1. Fe3Mn3Sn2 (P-6m2, #187): DFT-PBEsol unit-cell edge length a 5.393 Å, unit-cell edge length c 4.187 Å, ρ 8.973 g/cm3, average nearest-neighbor distance ⟨d_NN⟩ 2.494 Å
2. AlB2GaN4 (P3m1, #156), at a pressure of 2 GPa: revPBE+D3(BJ) volume 9.5 Å³/atom